Calculations on the reaction O-[C3H9Si]* + MoOF4 → O-MoOF3* + [C3H9Si]F at a full inhibitor layer of (dimethylamino)trimethylsilane (bound by SiMe3(NMe2) + H* → SiC3H9* + C2H7N; 2.7 per nm²) on non-crystalline Al$_{2}$O$_{3}$ with 7.2 surface OH groups per square nanometer (1.11 nm² surface unit cell) with r²SCAN+rVV10 (remark: an unconfirmed saddle; one patch of a glass that a learned potential made; the slab has a lower form) yield a Bader atomic charge of the O atom taking part in the reaction, at the transition state of -1.41 e, a Bader atomic charge of the Si atom taking part in the reaction, at the transition state of 3.02 e, a Bader atomic charge of the Mo atom taking part in the reaction, at the transition state of 2.93 e and a Bader atomic charge of the F atom taking part in the reaction, at the transition state of -0.77 e.
Calculations on H migration by the interstitial mechanism in Nb2N (P-31m) (no tunneling, in the slowest direction, along [001]) with r²SCAN+rVV10 + harmonic transition-state theory on rescaled r²SCAN geometries and vibrations (remark: not checked against measurements; reaching this path from the most stable site may cost more) yield a log10 of the diffusion coefficient in m²/s at 100 °C of -19.9, a log10 of the diffusion coefficient in m²/s at 400 °C of -13.6, a log10 of the diffusion coefficient in m²/s at 800 °C of -10.8, an activation energy for diffusion from the Arrhenius slope at 400 °C of 1.03 eV and a log₁₀[D₀/(m² s⁻¹)] at 400 °C of -5.9.